DFT results

With r2SCAN+rVV10, we obtain for TiSe3 in #11 a 3d orbital population per Ti atom (occupied states) of 2.7, a DOS-weighted average of E − E_VBM over occupied Ti 3d states of -2.49 eV, a 4p orbital population per Se atom (occupied states) of 4.3 and a DOS-weighted average of E − E_VBM over occupied Se 4p states of -3.34 eV.

With r2SCAN+rVV10, we obtain for Rb3KBr4 in Cmmm a hole eff. mass (c direction) of 3.0 m_0, an a-axis hole mass mh,a of 3.0 m_0 and a hole eff. mass (b direction) of 3.2 m_0.

With r2SCAN+U, we obtain for Ba2MnO4 in #33 a net spin moment of 0.0 μB per atom.

Calculations on SrCu4F12 in Im-3 with r2SCAN yield a mean Bader basin volume V_Bader of Sr of 14.6 Å³, a mean Bader basin volume V_Bader of Cu of 7.7 Å³ and a mean Bader basin volume V_Bader of F of 13.8 Å³.

With r2SCAN, we obtain for Ni2IrPt in #166 a Ni 3d projected DOS at the Fermi level (states/eV per Ni atom) of 0.73, an Ir 5d projected DOS at the Fermi level (states/eV per Ir atom) of 0.74 and a Pt 5d projected DOS at the Fermi level (states/eV per Pt atom) of 0.56.

With r2SCAN+U, we obtain for Bi2ZnVO6 in P4mm an antiferromagnetic transition temperature of 3.5 K, a magnetic transition temperature from mean-field theory (MFT) of 5.0 K, a θCW of -4.8 K, a magnon bandwidth of 2.8 meV and a maximum magnon velocity v_max of 1.2 km/s.

Calculations on CaPt3P in P4mm with r2SCAN yield a nearest-neighbour bond length d(Pt–P) of 2.21 Å and a nearest-neighbour bond length d(Ca–Pt) of 2.94 Å.

Calculations on Ta3Te4 in #12 with r2SCAN yield a Ta 5d projected DOS at the Fermi level (states/eV per Ta atom) of 0.80, a Te 5s projected DOS at the Fermi level (states/eV per Te atom) of 0.009 and a Te 5p projected DOS at the Fermi level (states/eV per Te atom) of 0.17.